Calculations on Tl₃NpSb₂Te₆ (No. 12) with r2SCAN+rVV10 yield a net magnetic moment μ of 0.0 μB per atom.

With r2SCAN, we obtain for Zr3Pt (Pm-3n) a CIELAB lightness of 86, a CIELAB a* (+ red, − green) of -5, a yellowness (b*) of 5 and a C*ab of 7.

Calculations on LaCuAl₁₁ (No. 12) with r2SCAN yield a 3p-projected electron count per Al site in the occupied bands of 2.1 and a DOS-weighted average of E − EF over occupied Al 3p states of -4.21 eV.

Calculations on LaOs2Si2 (I4/mmm) with r2SCAN yield a 5d-projected electron count per La site in the occupied bands of 2.1, a DOS-weighted average of E − EF over occupied La 5d states of -2.96 eV, a 4f-projected electron count per La site in the occupied bands of 0.2, a DOS-weighted average of E − EF over occupied La 4f states of -2.06 eV, a 5d-projected electron count per Os site in the occupied bands of 7.2 and a DOS-weighted average of E − EF over occupied Os 5d states of -2.63 eV.

With r2SCAN, we obtain for TaIr₂ (No. 65) an ε2 at 3 eV excluding the intraband (Drude) term of 30 and an ε2 at 5 eV excluding the intraband (Drude) term of 16.

Calculations on CrPt₅ (No. 65) with r2SCAN yield a bulk modulus K of 245 GPa.

With r2SCAN, we obtain for HfZr₅P₆ (No. 12) a minimum hafnium–phosphorus bond distance d_min of 2.62 angstrom and a minimum zirconium–phosphorus bond distance d_min of 2.64 angstrom.

Calculations on Y₃AsSe₆ (No. 36) with r2SCAN+rVV10 yield a me* (DOS) of 0.86 m_0, an effective DOS Nc (T = 300 K) of 2e+19 per cm³, a splitting between the lowest and second-lowest conduction bands of 0.85 eV, a valence-band hole effective mass of 1.5 m_0, a hole density-of-states effective mass of 3.3 m_0 and an effective density of states in the valence band at 300 K of 1.5e+20 per cm³.

Calculations on La₄IrTeSe₂ (No. 10) with r2SCAN+rVV10 (remark: metallic, and in good metals electrons carry most of the heat) yield a Pugh's ductility index (B/G) of 2.01, a longitudinal sound velocity of 3.88 km/s, a transverse sound velocity of 2.12 km/s, an average sound velocity of 2.37 km/s, a Debye temperature of 228 K and a theoretical minimum κL of 0.47 W/(m K).

With r2SCAN+rVV10, we obtain for HfZrBiSb (No. 187) a Zr NQCC (absolute value) of 12.6 MHz, a maximum zirconium nuclear quadrupole resonance (NQR) frequency of 3.77 MHz, a main component Vzz of the EFG tensor at Sb of 3.72 ×10²¹ V/m², an electric field gradient asymmetry η at the antimony nucleus of 0.00, a Sb NQCC (absolute value) of 48.8 MHz and a maximum antimony nuclear quadrupole resonance (NQR) frequency of 14.6 MHz.

Calculations on Sr2Pt4CuP3 (P-4m2) with r2SCAN yield a resistivity × MFP, worst axis of 31.9 ×10⁻¹⁶ Ω m².

Calculations on C₉H₁₀EuN₃O₉ (No. 2) with r2SCAN+rVV10 yield an effective electron mass at 2° to the [101̄] direction of 6.6 m_0.

Calculations on KFe₂PdBr₈ (No. 8) with r2SCAN+U+rVV10 yield an effective density of states in the valence band at 300 K of 1.1e+20 per cm³, an E(VB) − E(VB−1) in the spin channel of the valence-band maximum of 0.21 eV and an energy distance to the opposite-spin VBM of 0.55 eV.

Calculations on K₃CeCr₂O₈ (No. 8) with r2SCAN+U yield an effective hole mass parallel to b of 3.0 m_0 and a m*h,a of 17 m_0.

Calculations on V₁₁Ge₈ (No. 62) with r2SCAN yield a cell volume per atom of 14 Å3/atom.

With r2SCAN, we obtain for Y6Ir5Zn (Immm) a main component Vzz of the EFG tensor at Zn of -1.52 ×10²¹ V/m², an electric field gradient asymmetry η at the zinc nucleus of 0.11, a Zn NQCC (absolute value) of 4.48 MHz and a maximum zinc nuclear quadrupole resonance (NQR) frequency of 1.34 MHz.